gallium aluminum nitride (Ga₃AlN₄) (P3m1), ε_biax = +1% in the (10-10) plane; GFN1-xTB (tight binding); E_strain 1.569 meV/atom; average in-plane stress (σ_xx + σ_yy)/2 (tensile > 0) 1.911 GPa
Ba₂SrCaTi₄O₁₂ (I4/mmm), ε_biax = +2% in the (110) plane; rigid-ion Morse (force field); E_strain 6.452 meV/atom; average in-plane stress (σ_xx + σ_yy)/2 (tensile > 0) 4.111 GPa
cadmium mercury sulfide (Cd₇HgS₈) (Cm), ε_biax = -1% in the (010) plane; CHGNet 0.3.0+D3(BJ) (machine-learned potential); E_strain 0.872 meV/atom; average in-plane stress (σ_xx + σ_yy)/2 (tensile > 0) -0.516 GPa
Sr2SiCO6 (R32), +3% biaxial strain in the (0001) plane, other dimensions held; GGA-PBE; E_strain 12.47 meV/atom; average in-plane stress (σ_xx + σ_yy)/2 (tensile > 0) 4.109 GPa
θ-tantalum mononitride, ε_[1-100] = +1.6%, uniaxial; MACE-MPA-0 (machine-learned potential); E_strain 4.554 meV/atom; uniaxial tensile stress (negative in compression) 8.517 GPa
Y2GeSnO7 (Cm), -2.25% biaxial strain in the (010) plane, other dimensions held; optB88-vdW (remark: doubtful: it includes the strain energy of another functional's geometry); E_strain 8.833 meV/atom
rock-salt germanium monotelluride, +3% equibiaxial strain in (001), other strain components zero; MACE-MPA-0 (machine-learned potential); E_strain 20.04 meV/atom; average in-plane stress (σ_xx + σ_yy)/2 (tensile > 0) 3.660 GPa
ZrGe₂N₄ (R3m), ε_[0001] = +3%, uniaxial; PET-OMAD-S+D3(BJ) (machine-learned potential); E_strain 7.015 meV/atom; uniaxial tensile stress (negative in compression) 6.635 GPa
rock-salt TaC (Fm-3m), -0.75% uniaxial strain along [111]; PET-OMAD-S (machine-learned potential); E_strain 0.618 meV/atom; uniaxial tensile stress (negative in compression) -2.270 GPa
zirconium molybdenum sulfide (ZrMoS₄) (P-6m2), ε_biax = -0.8% in the (0001) plane; GFN1-xTB (tight binding) (remark: doubtful: it relaxed to a cell whose proportions differ from the given one's by over 8%); E_strain 1.370 meV/atom; average in-plane stress (σ_xx + σ_yy)/2 (tensile > 0) -1.454 GPa
L21 YbAu₂In, +1.5% equibiaxial strain in (111), other strain components zero; CHGNet 0.3.0 (machine-learned potential); E_strain 3.685 meV/atom; average in-plane stress (σ_xx + σ_yy)/2 (tensile > 0) 1.449 GPa
Na3Sb (Pmm2), +1.6% uniaxial strain along [010]; r²SCAN; E_strain 1.407 meV/atom; uniaxial tensile stress (negative in compression) 0.768 GPa
Se (selenium) (P3₁21), ε_biax = +3% in the (0001) plane; PBE+D3(BJ); E_strain 3.444 meV/atom; average in-plane stress (σ_xx + σ_yy)/2 (tensile > 0) 0.757 GPa
scandium indium aluminum oxide (ScIn₂AlO₆) (R3), ε_[0001] = +2%, uniaxial; MACE-MPA-0 (machine-learned potential); E_strain 2.854 meV/atom; uniaxial tensile stress (negative in compression) 4.003 GPa
ceria (cerium dioxide) (Fm-3m), ε_[111] = +3%, uniaxial; GGA-PBE; E_strain 4.538 meV/atom; uniaxial tensile stress (negative in compression) 3.676 GPa
aluminum indium gallium arsenide (Al₂InGa₃As₆) (P31m), ε_biax = -0.8% in the (0001) plane; MACE-MPA-0 (machine-learned potential); E_strain 1.409 meV/atom; average in-plane stress (σ_xx + σ_yy)/2 (tensile > 0) -1.164 GPa
stannite-type CZTSe, ε_biax = +0.5% in the (100) plane; GGA-PBE; E_strain 0.235 meV/atom; average in-plane stress (σ_xx + σ_yy)/2 (tensile > 0) 0.315 GPa
cobalt zirconium silicide (Co₂ZrSi₆) (P-3m1), ε_biax = -2% in the (11-20) plane; PET-OMAD-S (machine-learned potential); E_strain 10.15 meV/atom; average in-plane stress (σ_xx + σ_yy)/2 (tensile > 0) -5.855 GPa
CuAu-ordered AlGaAs₂ (P-4m2), ε_biax = +1.5% in the (110) plane; GGA-PBE; E_strain 3.349 meV/atom; average in-plane stress (σ_xx + σ_yy)/2 (tensile > 0) 1.529 GPa
Pd₂Ni₂GeSi₃ (Pm), ε_biax = +1% in the (001) plane; SevenNet-l3i5 (machine-learned potential); E_strain 1.292 meV/atom; average in-plane stress (σ_xx + σ_yy)/2 (tensile > 0) 1.460 GPa
Mo₂Se₃Te (Imm2), ε_biax = -0.75% in the (010) plane; PBE+D3(BJ); E_strain 1.604 meV/atom; average in-plane stress (σ_xx + σ_yy)/2 (tensile > 0) -1.537 GPa
O1-nickel dioxide (P-3m1), ε_biax = -1% in the (0001) plane; PBE+D3(BJ); E_strain 2.663 meV/atom; average in-plane stress (σ_xx + σ_yy)/2 (tensile > 0) -3.991 GPa
cobalt nickel silicide (CoNiSi₂) (Pmm2), under +1.5% shear between [001] and [010]; PET-OMat-S (machine-learned potential); E_strain 1.010 meV/atom; tangential stress 1.897 GPa
CoCr₂O₄ (cobalt chromite) (F-43m), ε_biax = -1.5% in the (111) plane; rigid-ion Morse (force field); E_strain 5.058 meV/atom; average in-plane stress (σ_xx + σ_yy)/2 (tensile > 0) -5.242 GPa
intermetallic Fe₃CoNi (Fmm2), ε_biax = -1.2% in the (100) plane; PET-OMat-S (machine-learned potential); E_strain 1.120 meV/atom; average in-plane stress (σ_xx + σ_yy)/2 (tensile > 0) -1.167 GPa
Al₇Ga₂P₃As₆ (Cm), ε_[100] = -1.5%, uniaxial; PET-OMAD-S (machine-learned potential); E_strain 1.576 meV/atom; uniaxial tensile stress (negative in compression) -1.513 GPa
GaAl3O6 (R3), +1% uniaxial strain along [11-20]; PET-OMAD-S (machine-learned potential); E_strain 0.986 meV/atom; uniaxial tensile stress (negative in compression) 3.578 GPa
barium mercury copper oxide (Ba₂HgCuO₄) (P4/mmm), ε_biax = +2.4% in the (100) plane; GGA-PBEsol (remark: doubtful); E_strain 7.701 meV/atom
SnGe₅N₈ (Pm), ε_biax = +2.4% in the (001) plane; GGA-PBEsol; E_strain 11.61 meV/atom; average in-plane stress (σ_xx + σ_yy)/2 (tensile > 0) 6.021 GPa
hafnium tantalum nickel silicide (Hf₂TaNi₂Si₃) (Cm), ε_biax = -2.4% in the (001) plane; GGA-PBEsol (remark: doubtful); E_strain 19.52 meV/atom
InBiPBr, nanosheet, biaxial strain ε_∥ = +2%; MACE-MPA-0 (machine-learned potential); E_strain 3.174 meV/atom; avg. in-plane σ_2D (tension > 0) 0.681 N/m
gallium aluminum phosphide (GaAlP₂) (P-4m2), ε_[100] = -0.8%, uniaxial; r²SCAN+D3(BJ); E_strain 0.604 meV/atom; uniaxial tensile stress (negative in compression) -1.150 GPa